First-principles data

La2InScO6 (space group R3, #146) by PBEsol (remark: doubtful: the cell and its end members may not have kept one structure) => ΔH_mix relative to In3ScO6 (R3) and La3ScO6 (R3) -66.86 meV atom⁻¹